tetragonal Ru2Al3 in #139, Br interstitial migration, highest saddle point along the three-dimensional migration path, Br adjacent to 4 Al and 2 Ru / r²SCAN / nearest Br–Al separation: 2.16 Å / nearest Br–Ru separation: 2.20 Å / separation of the bromine atom from the closest ideal Br-neighboring aluminum lattice site: 1.54 Å / jump length of Br: 2.08 Å